[DFT-PBEsol] orthorhombic Ir2MgRhY3Zn2 in Amm2, neutral vacancy on the magnesium sublattice (V_Mg), relative to the pure elements, supercell of 36 atoms: formation energy E_f = 1.72 eV
[DFT-PBEsol] rhombohedral Fe3Ni4Pt in R-3m, neutral vacancy on the nickel sublattice (V_Ni) (next to 6 Fe and 6 Ni), relative to the pure elements, supercell of 32 atoms: formation energy E_f = 1.96 eV
[DFT-PBEsol] tetragonal CoNi2Pt in P4/mmm, neutral vacancy on the nickel sublattice (V_Ni), relative to the pure elements, supercell of 32 atoms: formation energy E_f = 1.69 eV
[DFT (r2SCAN)] triclinic Au11BaZn in P-1, neutral vacancy on the gold sublattice (V_Au) (next to 11 Au, 1 Ba and 1 Zn), relative to the pure elements, supercell of 26 atoms: formation energy E_f = 0.29 eV
[PBEsol+D3(BJ)] rhombohedral Au4CuInSn6 in R3, neutral vacancy on the gold sublattice (V_Au) (site 4 of 4), relative to the pure elements, supercell of 24 atoms (remark: doubtful: it includes the strain energy of another functional's geometry): formation energy E_f = 1.12 eV
[r2SCAN+SOC] monoclinic Ge5Si7 in P2, neutral vacancy on the germanium sublattice (V_Ge) (site 3 of 3), 48-site supercell, μ_Ge at the Ge-rich limit (remark: doubtful: it includes the strain energy of another functional's geometry): formation energy E_f = 3.84 eV
[PET-MAD-S 1.6+D3(BJ) (machine-learned potential)] monoclinic GeSSe3Sn in C2/m, neutral tin antisite on the sulfur site (Sn_S), relative to the pure elements, supercell of 24 atoms (remark: doubtful: a label or description may not fit the structure that was computed): formation energy E_f = 1.24 eV
[optB88-vdW] tetragonal Rh4Sb3Sr2Y in P-4m2, neutral vacancy on the antimony sublattice (V_Sb) (5-fold site), relative to the pure elements, supercell of 30 atoms (remark: doubtful: it includes the strain energy of another functional's geometry): formation energy E_f = 3.07 eV
[PET-OMat-S (machine-learned potential)] trigonal Cd3SSe2 in P3m1, neutral vacancy on the sulfur sublattice (V_S) (site 1 of 2), relative to the pure elements, supercell of 36 atoms: formation energy E_f = 2.74 eV
[PET-OMat-S (machine-learned potential)] monoclinic Ag3In in C2/m, neutral vacancy on the silver sublattice (V_Ag) (site 3 of 3), 32-site supercell, μ_In at the In-rich limit: formation energy E_f = 0.35 eV
[PBEsol+D3] trigonal As2Ga8P3Sb3 in P3m1, neutral gallium antisite on the antimony site (Ga_Sb) (site 3 of 3), relative to the pure elements, supercell of 48 atoms (remark: doubtful: it includes the strain energy of another functional's geometry): formation energy E_f = 0.62 eV
[rVV10] Sn2SSe in R3m, neutral Se vacancy, 28-atom cell, from the pure elements (remark: doubtful: it relaxed to a cell whose proportions differ from the given one's by over 8%): formation energy E_f = 1.91 eV
[r2SCAN+D3(BJ)-ATM] Nb3Rh7 in P-1, neutral Nb-on-Rh antisite (site 1 of 4), 30-atom cell, Nb-rich (remark: doubtful: it includes the strain energy of another functional's geometry): formation energy E_f = 0.29 eV
[DFT-PBEsol] ZrTiSe2Te2, neutral Ti-on-Te antisite in a sheet, 36-atom cell, from the pure elements: formation energy E_f = 2.14 eV
[r2SCAN+rVV10] tetragonal La2Pt3Si4V in P-4m2, neutral silicon antisite on the platinum site (Si_Pt) (5-fold site), relative to the pure elements, supercell of 30 atoms (remark: doubtful: it includes the strain energy of another functional's geometry): formation energy E_f = 1.73 eV
[DFT (r2SCAN)] rhombohedral CuGaO6Si2 in R3, neutral gallium antisite on the silicon site (Ga_Si) (site 2 of 2), relative to the pure elements, supercell of 40 atoms: formation energy E_f = 1.86 eV